{"compound": "tetragonal CuGa₃Cr₈Se₁₆", "space_group": "P4̄m2", "method": "r2SCAN", "copper 3d density of states at the Fermi energy per eV per copper atom": 0.058, "gallium 4s density of states at the Fermi energy per eV per gallium atom": 0.12, "gallium 4p density of states at the Fermi energy per eV per gallium atom": 0.12, "chromium 3d density of states at the Fermi energy per eV per chromium atom": 0.45, "selenium 4p density of states at the Fermi energy per eV per selenium atom": 0.098}
{"compound": "tetragonal Pd₄Pt₄Te", "space_group": "I4/mmm", "method": "r2SCAN", "palladium 4d density of states at the Fermi energy per eV per palladium atom": 0.68, "platinum 5d density of states at the Fermi energy per eV per platinum atom": 1.06, "tellurium 5s density of states at the Fermi energy per eV per tellurium atom": 0.086, "tellurium 5p density of states at the Fermi energy per eV per tellurium atom": 0.23}
{"compound": "triclinic Nb₉Te₈", "space_group": "P1", "method": "r2SCAN", "niobium 4d density of states at the Fermi energy per eV per niobium atom": 0.74, "tellurium 5s density of states at the Fermi energy per eV per tellurium atom": 0.009, "tellurium 5p density of states at the Fermi energy per eV per tellurium atom": 0.17}
{"compound": "monoclinic La₆SnSe₃S₂", "space_group": "C2/m", "method": "r2SCAN+rVV10", "lanthanum 5d density of states at the Fermi energy per eV per lanthanum atom": 0.63, "lanthanum 4f density of states at the Fermi energy per eV per lanthanum atom": 0.14, "tin 5s density of states at the Fermi energy per eV per tin atom": 0.002, "tin 5p density of states at the Fermi energy per eV per tin atom": 0.18, "selenium 4p density of states at the Fermi energy per eV per selenium atom": 0.061, "sulfur 3p density of states at the Fermi energy per eV per sulfur atom": 0.046}